Simulation summary

PBEsol gives SiC2N4 [Pn-3m] (+3% biaxial strain in the (001) plane) an E_strain of -0.429 meV/atom and a mean in-plane stress (negative in compression) of -0.254 GPa.